Computed values

| Formula | Space group | Case | Theory | Result |
|---|---|---|---|---|
| cubic Ni3Cu | Pm-3m, cubic | - | LAK | calculated VBM–CBM gap 0.0 eV |
| orthorhombic ordered Sn0.25Ge0.75O2 | Cmmm, orthorhombic | neutral O-site vacancy (site 2 of 3), calculated in a cell of 24 atoms | PBE0@PBE | calculated width of the largest electronic gap close to EF 2.084 eV; calculated gap between the highest occupied and lowest unoccupied levels 2.084 eV |